Computed values

* orthorhombic SrPdNiAl5 (space group Imm2): DFT-HSE06 (remark: without LO-TO splitting) ω_max(Γ) 427 cm⁻¹
* tetragonal AgZnNbO4 (space group I-4): DSH computed band gap 5.25 eV
* orthorhombic ordered Sr2Cu3Al0.5Ga0.5 (space group Fmm2): DFT (LDA) DOS near EF (about ±0.4 eV) 0.559 states/eV per atom
* TiTe3Se (space group Ama2): DFT-PBEsol volume 26.1 Å³/atom
* rhombohedral LaAlO3, +3.6% shear deformation between [1-100] and [11-20]: MGGAC electron effective mass m* 0.64 mₑ
* trigonal Sr3Ta2TiO9 (space group P-3m1), uniaxial strain ε = -1.6% along [11-20]: SevenNet-l3i5 (machine-learned potential) volume 13.1 Å³/atom
* Ga2B3N3P2 (space group I-4m2): DFT-r2SCAN density ρ 4.458 g/cm³, mean nearest-neighbor separation 1.808 angstrom, a 3.013 angstrom, c-axis lattice parameter 22.64 angstrom, mean distance between the gallium site and the 2 closest atoms 1.935 angstrom
* CB4Cl6O (space group R3m), +3% shear strain between [11-20] and [0001]: HSE06+D3 mean nearest-neighbor separation 1.613 angstrom, minimum distance from C to its nearest neighbors 1.132 angstrom, longest C bond length in the first coordination shell 1.132 angstrom